| Formula | Space group | Method | Average distance d_avg from Ti to the 6 nearest atoms [Å] | Average distance d_avg from Zr to the 6 nearest atoms [Å] |
|---|---|---|---|---|
| TiZrLaNaO6 | No. 10 | PBE | 1.985 | 2.078 |